Simulation summary

ordered AlP0.5As0.5 (11-20) in P3m1, 11.9 Å thick film by DFT-HSE06 → ionisation energy 5.94 eV
HfGeO4 in Cmmm, (100) surface, 9.7 Å film by DFT-PBE → ionisation energy 7.83 eV
CsO3Cl (100) in Pmn21, 13.1 Å thick film by DFT-PBE → ionisation energy 6.29 eV
ordered W0.5Mo0.5S1.5Se0.5 in Pm, 2D sheet, 1-layer slab by PBE+D3(BJ) (remark: doubtful) → ionisation energy 5.81 eV